Calculated properties

At the GGA-PBEsol level, a single S adatom on monolayer h-BN (remark: not checked against measurements) shows an adsorption energy from the free atom (negative if bound) of -1.168 eV.
According to RPBE, an adsorbed Ag monomer on Al(111) stretched biaxially by 3% (remark: the same calculation in r2SCAN+rVV10 missed its lab check on metal adatoms) has an adsorption energy from the free atom (negative if bound) of -1.819 eV.